formula; case; method; remark; Bader net atomic charge of the reacting Ti at the saddle point [e]; Bader net atomic charge of the reacting Mo at the saddle point [e]; Bader net atomic charge of the reacting C at the saddle point [e]
TiN(100) (clean surface); "reaction Mo(CO)6 → Mo(CO)5* + CO* at a full inhibitor layer of benzenethiol (bound by PhSH → C6H5S* + ½ H2; 2.8 per nm²), less one molecule per cell,, 1.78 nm² cell"; r2SCAN+rVV10; the inhibitors move aside, over an unknown barrier; 1.85; 1.47; 0.63